| formula | space group | system | method | remark | result |
|---|---|---|---|---|---|
| Al3InP4 | P-43m, No. 215 | F_i, atomically ordered alloy | DFT-r2SCAN | - | r_min(F–P), charge state q = +1 1.81 Å |
| p(2×2)-reconstructed Si(100) (initially bare, buckled dimers) after an uptake of 10.2 Cl atoms nm⁻² | - | one impact of a neutral 25 eV Xe atom, incident along the surface normal, on a trajectory passing 1.55 Å from the Cl atom 0.7 Å below the top and 1.81 Å from the Cl atom 1.9 Å below the top, substrate at 0 K, at the moment of maximum force on the projectile | r2SCAN+rVV10 on r2SCAN geometries | not checked against measurements; one trajectory, not a mean | potential energy V (zero for the slab at rest with the projectile far away) 4.24 eV |
| β-Ga2O3 | - | Au_Ga, neutral defect on the octahedrally coordinated Ga site | DFT-PBEsol | - | Au-O bond length (2 nearest O atoms) 2.00 Å; k_stretch(Au–O) for the 2 nearest O atoms 14.3 eV/Å²; d(Au–O) for the 3rd nearest O atom 2.02 Å; Au–O stretching force constant for the 3rd nearest O atom 12.6 eV/Å²; 4th shortest Au–O interatomic distance 2.04 Å; bond-stretching force constant k between Au and its 4th closest O atom 11.3 eV/Å² |
| α-Al2O3 | R-3c, No. 167 | Y_Al-C_Al, charge 0, spin 1/2, about C1 symmetry, nucleus: C with 3 O at 1.38 to 1.39 Å, part of the defect and with the most spin | DD-PBE0 on HSE06 geometries | - | isotropic ¹³C hyperfine coupling constant 406 MHz; b(¹³C) (where A∥ = a + 2b) 79.5 MHz; Voronoi spin population of the atom 0.672 electrons |
| a 5-atom Ag cluster on monolayer MoSe2 | - | unreacted with the surface | DFT-PBEsol | the same calculation in r2SCAN+rVV10 missed its lab check; the flat form isn't level | energy of the non-flat (heaped or upright) geometry referenced to the flat-lying geometry -0.03 eV |
| monoclinic HfO2 | P21/c, No. 14 | Ca_Hf-C_O, charge -1, spin 1/2, on the O site with 3 Hf at a mean 2.08 Å, about C1 symmetry, nucleus: Ca with 6 O at 2.20 to 2.41 Å, part of the defect, 2.93 Å from the atom with the most spin | PBEsol on HSE06 geometries | the isotropic part lacks core polarization | A_iso(⁴³Ca) 0.54 MHz; anisotropic ⁴³Ca hyperfine constant b (A∥ = a + 2b) -0.07 MHz |
| alpha-quartz SiO2 | P3221 | interstitial Cr | DFT-HSE06 | a lower state may be missing; less sure for a partly filled d or f shell; the host's gap may be too narrow; the guest may have taken a host atom's site; this method missed its lab check | ε(0/−2) − Ev 7.03 eV; Ec − ε(0/−2) 0.79 eV |
| non-crystalline In-Ga oxide of metal composition In:Ga = 2:1 | - | O atom (bonded to 2 In and 2 Ga; 2.51 Å from the defect) at interstitial H (charge +1; as a hydroxyl; nearest metals Ga at 2.4 Å, Ga at 2.4 Å, Ga at 2.4 Å, In at 2.8 Å and In at 2.9 Å) | DFT-r2SCAN | such values missed their lab check; a learned potential made the glass | ¹⁷O C_Q -1.94 MHz; ηQ 0.51 |
| non-crystalline In–Ga–Zn oxide with [In]:[Ga]:[Zn] = 1:2:1 | - | H atom (neighbours Ga at 1.57 Å (which has 3 O); nearest O at 2.70 and 2.73 Å) at an O vacancy holding two H (charge +2; as one H on metal and a hydroxyl; the missing O was bonded to 2 Ga and 1 Zn; nearest metals Ga at 1.6 Å, Zn at 2.7 Å, Ga at 2.8 Å, Ga at 2.8 Å and Ga at 3.1 Å) | LAK on r2SCAN geometries | such values missed their lab check, which had only other elements; a learned potential made the glass | ²H NMR quadrupolar coupling parameter C_Q 0.072 MHz; ηQ 0.07 |
| clean GaN(11-20) surface | - | neutral B atom on Ga's site, 1.14 nm² supercell | HSE06-D3(BJ)//r2SCAN+rVV10 | r2SCAN+rVV10 missed its lab check | surface segregation energy from the fifth atomic layer (negative if favorable) -2.23 eV; E_seg (atomic layer 5 → 2, negative = favorable) -0.41 eV; segregation energy from the fifth to the third atomic layer (negative if favorable) -0.01 eV; energy of segregation from the 5th to the 4th atomic layer (negative when favoured) -0.10 eV |
| ZrHfO4 | Pc, No. 7 | Y_Hf-Ti_Hf, polar orthorhombic phase, Hf and Zr in alternate (001) planes, charge 0, spin 1/2, about C1 symmetry, nucleus: Y with 7 O at 2.14 to 2.55 Å, part of the defect, 4.67 Å from the atom with the most spin | PBEsol on HSE06 geometries | a lower, rearranged state exists | Voronoi spin population of the atom 0.003 electrons |
| amorphous Ga-Zn oxide (Ga:Zn = 1:1) | - | O atom (neighbours Ga at 1.93 Å (which has 5 O), Ga at 1.95 Å (4 O), Zn at 2.01 Å (4 O), Zn at 2.22 Å (4 O); 2.64 Å from the defect) at an O vacancy (charge 0; the missing O was bonded to 1 Ga and 3 Zn; nearest metals Zn at 1.4 Å, Zn at 1.8 Å, Zn at 2.1 Å, Ga at 2.2 Å and Ga at 3.5 Å), 1 eV broadening, energy scale calibrated to ZnO's measured peak | LAK with a full core hole on r2SCAN geometries | such values missed their lab check; a learned potential made the glass | photon energy at which the O K-edge absorption cross section first reaches 0.25 Mb 532.04 eV; center of gravity of the O K-edge absorption from 528 to 548 eV 539.04 eV; energy of the 1st of 3 peaks in the oxygen K-edge X-ray absorption spectrum 533.8 eV; O K-edge absorption peak energy (2nd of 3 peaks) 539.7 eV; O K-edge photoabsorption peak location (no. 3 of 3) 542.6 eV |
| non-crystalline Ga-Zn oxide of metal composition Ga:Zn = 5:1 | - | O atom (bonded to 2 Ga and 1 Zn; 3.72 Å from the defect) at an O vacancy (charge +2; the missing O was bonded to 3 Ga; nearest metals Ga at 1.8 Å, Ga at 2.4 Å, Ga at 2.6 Å, Ga at 2.9 Å and Ga at 3.3 Å) | DFT-r2SCAN | not checked against measurements; a learned potential made the glass; includes a lasting rearrangement of the glass; without the cell's charged background, about 0.2 eV higher per unit of positive charge; with the core hole its sign may differ | initial-state O 1s binding energy relative to the average for oxygen in the defect-free film -0.03 eV; initial-state O 1s core-level shift (CLS) from the same atom's binding energy in the pristine structure 0.08 eV |
| non-crystalline In-Zn oxide of metal composition In:Zn = 1:5 | - | O atom (bonded to 2 In and 1 Zn; 3.62 Å from the defect) at an O vacancy (charge 0; the missing O was bonded to 1 In and 3 Zn; nearest metals Zn at 1.5 Å, Zn at 2.0 Å, Zn at 2.4 Å, In at 2.5 Å and Zn at 3.1 Å) | LAK on r2SCAN geometries | such values missed their lab check; a learned potential made the glass | ¹⁷O C_Q 5.15 MHz |
| elementary step Co(CO)3(NO)* ⟶ Co(CO)3* + NO* on CoSi2(111) (Si termination) precovered with 2.7 N(CH3)2/nm² | - | supercell area of 1.12 nm² | r2SCAN+rVV10//rev-vdW-DF2 | the same calculation in rev-vdW-DF2 missed its lab check on clean surfaces' barriers; DFT didn't follow the whole path | Ea from the adsorbed reactant 0.25 eV |
| non-crystalline In-Zn oxide of metal composition In:Zn = 5:1 | - | without defects | HSE06 on r2SCAN geometries | such values missed their lab check, which had only other elements; a learned potential made the glass | site- and sample-averaged magnitude of the quadrupolar coupling C_Q for ¹¹⁵In (7 quenched samples) 214 MHz; mean absolute ¹¹⁵In quadrupolar coupling constant C_Q (minimum of 7 quenched samples) 198 MHz; ¹¹⁵In ⟨abs(C_Q)⟩ (max over 7 quenched cells) 222 MHz; sample-to-sample 1σ of the mean ¹¹⁵In quadrupolar coupling strength C_Q, 7 quenched samples 8 MHz |